Computed values

transition-state theory on rev-vdW-DF2//r2SCAN+rVV10 (no better than guessing on published processes) run on bare Mo(110) vs. methylated amorphous SiO2 standing in for SiOCH, σ(Si-CH3) = 2.8 nm⁻², σ(OH) = 1.4 nm⁻², initial uptake of bis(ethylcyclopentadienyl)ruthenium after the inhibitor acetylacetone (enol) (100 Pa; a layer with a one-molecule gap in each cell wherever it stays), P_prec = 10 Pa (remark: this method missed its lab check on sticking probabilities; first steps on ideal surfaces, not a film's selectivity; one patch of a glass that a learned potential made; the slab may have a lower form; this approach missed its lab check on selectivity; uptake on Mo(110) may be too high; uptake on SiOCH may be too high) finished: decadic logarithm of the uptake rate ratio r(Mo(110))/r(SiOCH) at 250 °C = 5.1, decadic logarithm of the uptake rate ratio r(Mo(110))/r(SiOCH) at 350 °C = 3.5